Simulation summary

When Cl elimination from adsorbed cyclo[CH(SiCl2)CHCHCHCH] to adsorbed cyclo[CH(SiCl)CHCHCHCH] plus adsorbed Cl on the Si-terminated TaSi2(10-12) surface is calculated with harmonic transition-state theory on r2SCAN+rVV10//rev-vdW-DF2 (remark: the same calculation in rev-vdW-DF2 missed its lab check on barriers), the log10 of the forward rate coefficient in s⁻¹ at 200 °C is 9.6, the log10 of the forward rate coefficient in s⁻¹ at 300 °C is 10.2, the log10 of the forward rate coefficient in s⁻¹ at 400 °C is 10.6 and the base-10 logarithm of the per-site reverse rate constant in s⁻¹ at 300 °C and unit coverages is 7.9.
We ran r2SCAN with HSE06 band edges on an Y-on-Si substitution (Y_Si) in α-silicon nitride (6c Wyckoff site, 4 N neighbors at an average of 1.74 Å, chemical potentials referenced to the elemental phases (Δμ_i = 0)) (remark: not converged with the cell's size; not checked against measurements) and found that its E_form (E_F at midgap) is 1.46 eV and its lowest-formation-energy charge state at midgap is -1 e.
We ran PBE0-D3(BJ)//ωB97X-D3(BJ) on the gas-phase dissociative ionization e⁻ + SOI2 → SI2 + O⁺ + 2 e⁻ (remark: not checked against measurements) and found that its 0 K thermochemical threshold energy is 17.74 eV.
When the loss of one H atom from adsorbed CH3CH2OH to the Cu(111) surface, leaving CH3CH2O* and H* is calculated with RPBE//rev-vdW-DF2 (remark: the reactant is unbound in this method, so this means little), the energy barrier for the surface reaction from the adsorbed initial state is 1.31 eV.
We ran B3LYP-D4/C-PCM with 12 explicit outer waters on the aqueous species Mo(NO3)(H2O)5²⁺ (octahedral, quartet, ligand bound by 1 O; ligand, in any protonation state: nitrate) and found that its average Mo–O(ligand) bond length is 2.133 Å, its mean Mo–O(aqua) distance is 2.131 Å, its hydrogen-bond number N_HB (donor: solute, acceptor: outer waters) is 8 and its number of hydrogen bonds donated to the solute by outer-shell water molecules is 1.
We ran rev-vdW-DF2 on atomic N adsorbed on Si-terminated tetragonal MoSi2(112) precovered with 9.7 N per nm² (in-plane cell area 1.24 nm²) (remark: this method missed its lab check on clean surfaces; the surface itself rearranges; the layer rearranges into a lower form than its reference; the layer has a lower arrangement that the search missed; may include a further rebuilding of the surface) and found that its energy of formation from NH3(g) and H2(g) is 0.28 eV and its adsorption energy relative to that on the clean surface (positive = destabilized) is 0.39 eV.
When the aqueous cleavage of the Ge-Si bond of Ge(SiH3)(OH)2-SiH3 (a cluster model of SiGe) by water (3 further explicit waters, in pure water, associative path) is calculated with DLPNO-CCSD(T)/CBS//B3LYP-D4 plus ωB97M-V/SMD solvation (remark: this method missed its lab check), the relative Gibbs energy of the pre-reactive complex (25 °C, separated reactants as zero) is 11.1 kJ/mol, the Gibbs energy change from the separated reactants to the first intermediate (adduct) at 25 °C is 120.4 kJ/mol, the Gibbs free energy of TS2 (Ge–Si bond cleavage) relative to the separated reactants at 25 °C is 174.9 kJ/mol, the ΔG(IM2) relative to isolated reactants (bond cleaved, new group on central atom, T = 25 °C) is 164.6 kJ/mol and the G(product complex) − G(separated reactants) at 25 °C is -6.9 kJ/mol.
We ran scalar-relativistic r2SCAN on the boron–iridium neutral-atom pair in isolation (spin treatment: unrestricted, state: lowest found) and found that its expectation value of the total spin-squared operator S² at r = 0.2 Å is 0.00, its expectation value of the total spin-squared operator S² at r = 0.25 Å is 0.00, its expectation value of the total spin-squared operator S² at r = 0.3 Å is 0.00, its expectation value of the total spin-squared operator S² at r = 0.35 Å is 0.00, its expectation value of the total spin-squared operator S² at r = 0.4 Å is 0.00 and its expectation value of the total spin-squared operator S² at r = 0.45 Å is 0.00.
When cyclo[CH(SiH2)CHCHCHCH]* -> (Cp)* + SiH2* on Si-terminated NbSi2(10-12) is calculated with rev-vdW-DF2 (remark: this method missed its lab check), the energy barrier for the surface reaction from the adsorbed initial state is 0.91 eV.
We ran DFT (r2SCAN) on a Zn atom (bonded to 3 O; to 4 O without the defect; 2.41 Å from the defect) at an O vacancy (charge 0; the missing O was bonded to 1 In, 1 Ga and 1 Zn; nearest metals In at 1.7 Å, Ga at 1.7 Å, Zn at 2.4 Å, Ga at 3.0 Å and Zn at 3.7 Å) in low-density non-crystalline InGaZnO4 (mass density 4.75 g/cm³) (remark: such values missed their lab check; a learned potential made the glass) and found that its zinc-67 quadrupolar coupling C_Q is 48.3 MHz and its EFG tensor asymmetry is 0.35.
We ran r2SCAN + T-matrix and Boltzmann transport on a Na-on-Ga substitution (Na_Ga) in monoclinic gallium oxide (direction-averaged, octahedral Ga position, defect charge -2, N_defect = 1 x 10^20 cm^-3, carrier scattering of phonons omitted) (remark: this method missed its lab check on dopants that give free carriers) and found that its phonon thermal conductivity at 300 K with the defect's mass mismatch but unchanged force constants is 18.1 W/mK.
We ran DFT (r2SCAN) on a Ga atom (bonded to 5 O; 3.94 Å from the defect) at interstitial H (charge +1; as a hydroxyl; nearest metals In at 2.5 Å, Zn at 2.7 Å, In at 2.8 Å, Ga at 2.9 Å and In at 3.1 Å) in amorphous In-Ga-Zn-O (In:Ga:Zn = 2:1:2) (remark: not checked against measurements; a learned potential made the glass; without the cell's charged background, about 0.2 eV higher per unit of positive charge; with the core hole its sign may differ) and found that its Ga 1s XPS binding energy shift (initial-state approximation) referenced to the mean of all Ga sites in the defect-free film is -0.17 eV and its Ga 1s binding energy shift without final-state effects, relative to the same atom in the absence of the defect is 0.08 eV.
We ran rev-vdW-DF2 on Mn_Mo with an adjacent Se vacancy in freestanding single-layer 2H-MoSe2 (remark: its spin or shape changed in this method; not checked against measurements) and found that its formation energy when neutral (from α-Mn, bcc Mo and solid Se) is 3.51 eV.
We ran hybrid DFT (HSE06) on an O atom (bonded to 2 Si at 1.62 Å with an angle of 147°; 3.3 Å from the defect's centre; 2.5 Å into the amorphous SiO2 from the Si/SiO2 interface at the channel's upper face) at a Si dangling bond (backed by two Si and one O) with added OH (charge 0; 0.2 Å into the amorphous SiO2 from the Si/SiO2 interface at the channel's upper face) in a stack of film of HfO2 on SiO2-covered Si(001) (remark: one small model of the interface) and found that its ground-state O partial charge from intrinsic atomic orbitals is -0.93 e.
We ran ωB97M-V/SMD//B3LYP-D4 on Si–C bond cleavage in the low-k organosilicate cluster model Si(OSiH3)3–CH3 by OH⁻ with N(CH3)4⁺ in aqueous solution (microsolvated by 3 additional H2O, c(preassociated etchant) = 1 mol/L, associative path) (remark: this method missed its lab check) and found that its gas-phase electronic term ΔE‡_gas of the Gibbs energy of activation at 25 °C is 8.5 kJ/mol, its ΔΔG‡_solv (continuum model, 25 °C) is 50.0 kJ/mol, its zero-point energy contribution to the Gibbs free energy of activation at 25 °C is 6.3 kJ/mol, its thermal correction to ΔH‡ at 25 °C (ZPE not included) is -1.7 kJ/mol and its ΔG‡ − ΔH‡ at 25 °C (entropic term, −TΔS‡) is 63.6 kJ/mol.
When the gas-phase reaction AlH(CH3)F → AlH(CH3) + F is calculated with rev-vdW-DF2//PBE0-D3(BJ) (remark: not checked against measurements), the 298 K enthalpy of reaction is 672.0 kJ/mol.
We ran r2SCAN on PBEsol geometries on rhodium solute on a ruthenium site at an edge ⟨a⟩ dislocation on the basal plane of ruthenium (Ru) (P63/mmc, no. 194) (dislocation with 1/3⟨11-20⟩ Burgers vector on the (0001) slip plane, line parallel to ⟨1-100⟩, supercell length 9.3 Å per defect along the line) (remark: this method missed its lab check in other metals) and found that its dislocation binding energy E_b (E_b > 0 means attraction) is 0.28 eV.
When ZrO2 + 9.38 at.% Cd (cation basis), orthorhombic Pbca, antipolar, with 4.69% of O sites empty to balance the dopant charge (unstressed, disorder represented by a single Zr29Cd3O61 quasirandom cell) is calculated with r2SCAN+rVV10, the effective coordination of Cd atoms is 5.8, the mean bond length around Cd is 2.296 Å, the effective coordination of Zr atoms is 6.6, the mean bond length around Zr is 2.142 Å, the effective coordination of O atoms is 3.4 and the mean bond length around O is 2.150 Å.
When gaseous IrF(CO)3⁺ (doublet, cation of: tricarbonylfluoroiridium) is calculated with ωB97X-D3(BJ), the largest angle subtended at Ir by C and F is 171 degrees.
When gaseous Ir(C7H9O2)3 (C7H9O2 has SMILES CC(=O)C1=C([O-])CCC1) (from the crystal with space group P21/c, 4 formula units per primitive cell, hypothetical packing copied from the Al analogue) is calculated with rev-vdW-DF2, the molecular dipole moment is 0.26 D and the mean Ir-O bond length is 2.021 Å.
We ran RPBE at r2SCAN's lattice on a B-on-C substitution (B_C) in 4H-silicon carbide (4H polytype, charge -1, C3v symmetry, atom: the defect's B, with 4 Si as neighbours) and found that its largest wavenumber from the one-atom partial Hessian (rest of the lattice frozen) is 809 1/cm.
When a Si atom (bonded to 4 Si at 2.35 to 2.51 Å; 4.2 Å from the defect's centre; 6.7 Å into the Si from the interface) at interstitial H (charge -1; 9.1 Å into the Si from the interface) in a stack of SiO2/Si(001) (model 2) is calculated with HSE06 ΔSCF (remark: atoms' shifts narrowly missed their lab check; one small model of the interface; the frozen core made Si's shifts 12% too large in test molecules), the ΔBE (Si 2p, same atom, with defect minus without) is -0.73 eV.
We ran detailed balance with unit sticking on optB88-vdW//rev-vdW-DF2 on atomic I adsorbed on Al-terminated Al3Ta(110) (remark: the same calculation in rev-vdW-DF2 missed its lab check on binding energies) and found that its log10 of the thermal desorption rate constant k_des in s⁻¹ at 200 °C is -16.7, its log10 of the thermal desorption rate constant k_des in s⁻¹ at 300 °C is -11.4 and its log10 of the thermal desorption rate constant k_des in s⁻¹ at 400 °C is -7.7.
When the unimolecular decomposition of TiI3(g) to TiI2(g) and I(g) is calculated with r2SCAN-D4//ωB97X-D3(BJ) (remark: not checked against measurements), the bond strength (BDE, 0 K) is 3.11 eV.
When an O atom (bonded to 3 Hf at 2.15 to 2.21 Å and 1 Ti at 2.21 Å; 2.2 Å into the amorphous HfO2 from the electrode's outer plane) in a stack of metal-insulator-metal stack (amorphous HfO2, TiN(001) electrodes) is calculated with PBEsol ΔSCF on r2SCAN geometries (remark: atoms' shifts narrowly missed their lab check; one small model of the interface; the stack has a lower, rebuilt form; the shift's zero is unsure by a few tenths of an eV), the O 1s binding energy shift relative to the average in amorphous HfO2 at 3 to 5.5 Å from the metal is 0.13 eV, the O 1s core-level shift in the initial-state approximation with respect to the mean line in the amorphous HfO2 between 3 and 5.5 Å from the metal is 0.38 eV and the total minus initial-state O 1s core-level shift (both relative to the mean line in amorphous HfO2 at 3 to 5.5 Å from the metal) is -0.25 eV.
When an O atom (neighbours Ga at 1.88 Å (which has 5 O), In at 2.07 Å (6 O), In at 2.20 Å (6 O)) in amorphous In-Ga-Zn oxide (In:Ga:Zn = 2:1:1) (defect-free, quenched sample 1, 1 eV broadening, energy scale calibrated to ZnO's measured peak) is calculated with r2SCAN with half a core hole (remark: not checked against measurements; a learned potential made the glass), the O K-edge absorption intensity at the top of peak 1 of 4 (as a cross section) is 1.25 Mb, the absolute height of the 2nd of 4 peaks in the oxygen K-edge absorption spectrum is 0.72 Mb, the O K-edge XANES intensity at the top of peak 3 of 4 (as a cross section) is 0.72 Mb and the oxygen K-edge X-ray absorption cross section at peak 4 of 4 is 0.73 Mb.
When solid C9H27PSi3 (SMILES C[Si](C)(C)P([Si](C)(C)C)[Si](C)(C)C) (molecular crystal, sp. gr. P21/c, Z(primitive) = 4) is calculated with r2SCAN-D4//rev-vdW-DF2 (remark: the same calculation in rev-vdW-DF2 missed its lab check on differences between like compounds; melting and decomposition are ignored), the log10 of the vapor pressure in Pa at 25 °C is 2.0, the log10 of the vapor pressure in Pa at 75 °C is 4.0, the log10 of the vapor pressure in Pa at 125 °C is 5.5 and the sublimation temperature at 1 Torr vapor pressure is 300 K.
We ran transition-state theory on rev-vdW-DF2//r2SCAN+rVV10 on the reaction Ru(tmm)(CO)3 → C7H5O3Ru* + H* (by C-H scission; Ru(tmm)(CO)3 = tricarbonyl(trimethylenemethane)ruthenium) at a full inhibitor layer of pyridine (bound by pyridine → C5H4N* + ½ H2; 4.6 per nm²), less one molecule per cell, on Mo(110) (clean surface) (1.54 nm² supercell, gas pressure 10 Pa) (remark: not checked against measurements; the inhibitors move aside, over an unknown barrier; with estimated vibrations) and found that its Arrhenius activation energy referenced to the adsorbed state at 250 °C is 0.86 eV, its base-10 logarithm of the unimolecular rate constant from the adsorbed state in s⁻¹ at 250 °C is 2.3, its log10 of the rate constant of the reverse reaction in s⁻¹ at 250 °C is 2.2 and its decadic logarithm of the reaction probability per incident molecule at 250 °C is -12.0.
When a free-standing (01-11) film of 8 cation layers cut from hexagonal (P-3m1) La2O3 (3.9 x 3.9 x 6.1 Å reference cell for hkl, uncovered surfaces) is calculated with r2SCAN+rVV10 (remark: not checked against measurements), the mean nearest-neighbor cation–anion distance in cation layer 1 from the surface (two-face average) is 2.409 Å, the mean nearest-neighbor cation–anion distance in cation layer 2 from the surface (two-face average) is 2.448 Å, the mean nearest-neighbor cation–anion distance in cation layer 3 from the surface (two-face average) is 2.445 Å and the mean nearest-neighbor cation–anion distance in cation layer 4 from the surface (two-face average) is 2.452 Å.
We ran ωB97X-D3(BJ) on gaseous RhH(CO)3⁺ (doublet, cation of: tricarbonylhydridorhodium) and found that its zero-point energy is 0.882 eV, its min. harmonic vib. freq. is 74 1/cm and its highest harmonic frequency ω_max is 2337 1/cm.
When a Ta-on-Ti substitution (Ta_Ti) in tetragonal perovskite barium titanate is calculated with r2SCAN with HSE06 band edges + a hydrogenic model with r2SCAN's band mass (remark: the perfect host is probably unstable at 0 K; spin-orbit coupling matters here, and is left out; less sure for a partly filled d or f shell; the host's gap is unsure; this method missed its lab check), the charge-state transition level (+1/0) referenced to the VBM is 3.31 eV and the charge-state transition level (+1/0) under the CBM is 0.00 eV.
We ran DFT (r2SCAN) on substitutional Tc on the Ga site in zinc-blende gallium phosphide (No. 216) (total spin moment of 1 μB in the +1 charge state and 0 μB in the 0 charge state) (remark: such energies were too low in their lab check) and found that its vertical luminescence energy for conduction-band electron capture, initial defect charge +1 is 1.69 eV and its vertical optical ionization energy, hole to the valence band, initial charge state +1 is 0.15 eV.